Calculated properties

crystal, case, method, remark, result
otherwise Cl-saturated Ge(001)(2×1), "reaction CH3* + H* → CH4(g) (recombinative desorption) at the two atoms of one dimer (Ge-CH3 and Ge-H), 2.56 nm² cell", HSE06-D3(BJ)//r2SCAN+rVV10 with a ωB97M-V cluster correction, r2SCAN+rVV10 missed its lab check on barriers, activation energy from the start of the reaction path 2.70 eV; reverse reaction barrier relative to the adsorbed product state 1.73 eV
α-cristobalite SiO2(101) with a single-silanol density of 4.9 nm⁻², "reaction O-SiH2I* + OH → O-SiHI* + H2O (hydrogen abstraction by a radical; following O-H* + SiH2I2 → O-SiH2I* + HI; the grafted Si is bonded to one O of the surface), 1.63 nm² cell", HSE06-D3(BJ)//r2SCAN+rVV10 with a CCSD(T) cluster correction, not checked against measurements; a lower path may exist; depends by tenths of an eV on whether the radical is hydrogen-bonded; depends on whether the radical takes a hydrogen bond; the saddle may be that of another motion, intrinsic activation energy (adsorbed state to transition state) 0.18 eV; E_TS relative to the separated reactants -0.15 eV; reverse barrier height measured from the adsorbed product state 1.59 eV; effective barrier with desorption included (largest climb from any state to a later one along the reaction path) 0.50 eV
Si(110) surface with each topmost Si atom bonded to one H atom, "etch step (*Si)(*SiH)2SiH + F2(g) → (*Si)(*SiH)2SiF + HF(g) (F2 replacing H), 1.25 nm² cell", r2SCAN+rVV10, "this method missed its lab check on barriers; a lower path may exist; for an etchant aimed at that atom, though a free one may go elsewhere; no saddle was found", activation energy relative to the start of the reaction path 0.00 eV